Computed values

Calculations on Cd2MgTe3 (Cc) (uniaxial strain ε = +0.5% along [010]) with DFT-HSE06 yield a mean electron effective mass of 0.14 electron masses.
With DFT (LDA), we obtain for trigonal Bi2Ge2Te5 (biaxially strained by -1.6% in the (0001) plane) (remark: doubtful: the gap is so narrow that the bands may be inverted) a mean electron effective mass of 0.12 electron masses.
Calculations on C14H8N2 (P21) (pressurized to 3 GPa) with r2SCAN+rVV10 (remark: doubtful: this method may have relaxed the cell to another structure than the given one) yield a mean electron effective mass of 2.01 electron masses.
Calculations on ilmenite-type O3TiZn (uniaxial strain ε = +0.5% along [0001]) with DFT-PBEsol (remark: doubtful) yield a mean electron effective mass of 3.17 electron masses.
Calculations on ordered Cd0.2Zn0.8Se (I-4m2) with TASK yield a mean electron effective mass of 0.16 electron masses.
Calculations on BaBiBrCa (R-3m) (uniaxially strained by -4.5% along [1-100], zero transverse strain) with DFT-r2SCAN (remark: doubtful) yield a mean electron effective mass of 0.69 electron masses.
With DFT (LDA), we obtain for F6RhSb (R-3) (remark: doubtful) a mean electron effective mass of 0.65 electron masses.
Calculations on C2H6Cl5SeTa (Cmc21) with rVV10 (remark: doubtful) yield a mean electron effective mass of 4.30 electron masses.